DFT results

| Crystal | Space group | System | Method | Remark | Result |
|---|---|---|---|---|---|
| calcium iridium oxide CaIrO4 | C2/c, monoclinic | - | DFT (r2SCAN) | - | calculated band gap 0.00 eV |
| lithium barium copper phosphide LiBa2CuP2 | P-6m2, hexagonal | Cd_Li center, 1 in 4 | TASK | doubtful | net spin moment of the cell 0.938 μB |
| SnS2 | R-3m | Ca substituting for Sn (site 2 of 2), 1 in 12 | rVV10 | doubtful: the moment doesn't fit the electron count, so bands are partly filled on this k-mesh | net spin moment of the cell 1.38 μB; largest spin moment on one atom 0.188 μB |
| intermetallic MoPt7 | I4/mmm, tetragonal | V_Pt^0 center (next to 12 Pt), 40-atom cell | optB88-vdW | - | density of states within about 0.4 eV of the Fermi level 1.157 states/eV per atom |
| palladium nickel telluride Pd2NiTe6 | P-31m, trigonal | - | DFT (PBEsol) | - | formation energy -0.33 eV per atom |
| Sr2SnO4 | P42/ncm | Ti substituting for Sn, 1 in 4 | DFT (PBEsol) | - | substitution energy -4.52 eV |
| indium bismuth sulfide InBiS | C2/m, monoclinic | 2D form, 1 layer | rVV10 | - | electron affinity 3.90 eV |
| scandium tantalum niobium oxide Sc2TaNbO8 | Immm, orthorhombic | - | evGW@r2SCAN | - | calculated band gap 4.38 eV |
| Ge1 O8 Zn6 | Fm-3m, cubic | - | SCAN+rVV10 | - | formation energy -1.66 eV per atom |
| CuZnRhO4 | Imma | - | DFT-LDA | - | density of states within about 0.4 eV of the Fermi level 0.621 states/eV per atom |
| orthorhombic LaTaO4 | - | Te_Ta center, 25% Te | DFT (r2SCAN) | - | net spin moment of the cell 1 μB; largest spin moment on one atom 0.182 μB |
| Al2 As2 In1 Sb1 | I-4m2, tetragonal | Si_As center, 1 in 10 | hybrid DFT (HSE06) | doubtful: it includes the strain energy of another functional's geometry | substitution energy 2.16 eV |
| tolbachite (CuCl2) | C2/m, monoclinic | 2D form, 3 layers | rev-vdW-DF2 | - | density of states within about 0.2 eV of the Fermi level 0.405 states/eV per atom; spin polarisation near the Fermi level -15.16 %; largest spin moment on one atom 0.461 μB |
| As2 Ga3 P1 | Pm, monoclinic | - | PET-OMat-S (machine-learned potential) | - | formation energy -0.35 eV per atom |
| Au4Ag5 | I4/mmm | (100) surface, 8.6 Å film | DFT (r2SCAN) | - | surface energy 1.11 J/m² |
| Br2 Cl1 I1 | C2/m, monoclinic | - | DD-PBE0 | - | calculated band gap 2.02 eV |
| Ge1 In4 Se8 Sn1 | R3m, rhombohedral | Ge_Se^0 center (next to 3 In and 1 Sn), 28-atom cell | DFT (PBEsol) | - | density of states within about 0.4 eV of the Fermi level 0.204 states/eV per atom |
| intermetallic Pd2CuAl (1 0 0) | I4/mmm, tetragonal | 6.0 Å film | hybrid DFT (HSE06) | doubtful | density of states within about 0.2 eV of the Fermi level 0.177 states/eV per atom |
| alpha-TeVO4 (0 0 1) | - | 18.1 Å film | DFT (PBEsol) | - | electron affinity 4.78 eV |
| TiNbO4 | Pmma | neutral Nb vacancy, 24-atom cell | TASK | - | density of states within about 0.4 eV of the Fermi level 0.116 states/eV per atom; spin polarisation near the Fermi level -99.50 %; net spin moment of the cell 1 μB; largest spin moment on one atom 0.400 μB |
| tantalum palladium nickel telluride TaPdNiTe3 | P2_1/m, monoclinic | 2D form, 1 layer | rVV10 | - | cleavage energy 0.46 J/m² |
| VCoGe | F-43m | neutral Ge-on-V antisite, 24-atom cell, from the pure elements | DFT (r2SCAN) | - | formation energy 1.84 eV |
| intermetallic Mg2Pd | I4/mcm, tetragonal | - | DFT (PBEsol) | doubtful | density of states within about 0.2 eV of the Fermi level 0.259 states/eV per atom |
| Pb4 Se2 Sn1 Te3 | Cm, monoclinic | V_Pb^0 center (site 1 of 4), 30-atom cell | DFT (r2SCAN) | - | calculated widest gap near the Fermi level 0.604 eV; calculated gap between filled and empty levels 0.133 eV |
| Ge1 K1 S5 Ta1 | P-1, triclinic | Zr_Ta center, 1 in 6 | DFT (r2SCAN) | - | lattice constant a 7.045 Å; lattice constant b 7.022 Å; lattice constant c 9.051 Å; mean distance from the doped site to its 6 nearest neighbours 2.572 Å; change in volume per atom 0.140 % |
| Sr6Sb3O2 | - | (101) film, about 15 Å thick (on the ordered crystal's own axes), with S for the outermost O | HSEsol | - | work function 3.67 eV |
| Ga2 S1 Se1 | Pm, monoclinic | 2D form, 1 layer | DFT-LDA | - | electron affinity 3.96 eV |
| intermetallic Mn2Fe2Co | I4/mmm, tetragonal | B_i^0 center, 25-atom cell, from the pure elements | SevenNet-l3i5 (machine-learned potential) | doubtful: it relaxed to a cell whose proportions differ from the given one's by over 8% | formation energy 1.04 eV |
| V2OH4 | C2/m | - | HISS | - | volume 6.7 Å³ per atom |
| barium copper arsenide BaCuAs | P2_13, cubic | Ca_Ba center, 1 in 16 | hybrid DFT (HSE06) | - | substitution energy 0.32 eV |
| iron indium oxide FeIn2O4 | I4_1/amd, tetragonal | Sb_Fe center, 1 in 4 | rev-vdW-DF2 | doubtful: it includes the strain energy of another functional's geometry | substitution energy 0.88 eV |
| magnesium iridium platinum silicide Mg4IrPtSi2 | P-6m2, hexagonal | (11-20) surface, 4.2 Å film | PET-OMat-S (machine-learned potential) | - | surface energy 1.09 J/m² |